We ran RPBE//rev-vdW-DF2 on the reaction SiH4* + I* → SiH3* + HI* on Mo(111) (remark: not checked against measurements) and found that its energy of reaction with all species adsorbed separately is 0.77 eV. When the reaction dmbd* → CH3C(CH)C(CH2)CH3* + H* on Ru(10-11) (dmbd: 2,3-dimethylbutadiene) is calculated with rev-vdW-DF2 (remark: not checked against measurements), the energy of reaction with all species adsorbed separately is -0.45 eV. We ran r2SCAN+rVV10//rev-vdW-DF2 on CCHCHC(CH)CHC* + O* -> CCHCHC(C)CHC* + OH* on Rh (111) (remark: not checked against measurements; the slab's lower magnetic state isn't used) and found that its energy of reaction with all species adsorbed separately is 0.12 eV. When cyclo[CH(O)CHCHCHCH]* + O* → cyclo[CCHCH(O)CHCH]* + OH* on Ir(211) is calculated with rev-vdW-DF2 (remark: not checked against measurements), the energy of reaction with all species adsorbed separately is 0.68 eV. We ran r2SCAN+rVV10 on the ligand transfer F* + TiCl4 → Cl* + TiFCl3, which hands Cl to a top Al atom (originally bonded to 4 F and 2 O) on glassy AlOF (1.39 nm² cell) (remark: not checked against measurements; one site of one small amorphous model; the product has a lower form; the starting site has a lower form) and found that its reaction energy from the separated reactants to the separated products is 1.15 eV and its product desorption energy is 1.72 eV. When the reaction Si-O + CH3OH → Si-OCH3 + H-O of one molecule with one Si-O bond in SiO2 glass (at one 1.62 Å bond picked as typical, with the attacked Si bonded to 4 O, and the leaving O to 2 Si at an angle of 142° to the bond) is calculated with r2SCAN+rVV10 (remark: this method missed its lab check on reaction energies; a learned potential made the glass), the energy change on reaction, starting from the free gas and the gas-free glass (negative when favoured) is 0.52 eV. When the reaction HBr* → Br* + H* on Si-terminated Mo3Si(110) is calculated with rev-vdW-DF2 (remark: not checked against measurements), the energy of reaction with all species adsorbed separately is -0.98 eV.